{"compound": "MgIn2IrO6", "space_group": "R3", "method": "DFT-r2SCAN", "energy above hull [meV/atom]": 98, "cohesive energy [eV/atom]": 4.77, "density [g/cm³]": 7.76, "formation energy with spin-orbit coupling [eV/atom]": -1.720}